First-principles data

| Crystal | Space group | Theory | Remark | ΔE_mix vs. P-6m2 NbWS2Se2 and P-6m2 TaWS2Se2 [meV per atom] |
|---|---|---|---|---|
| TaNbW2S4Se4 | P-6m2 | PET-OMat-S (machine-learned potential) | doubtful: it includes the strain energy of another functional's geometry | 0.031 |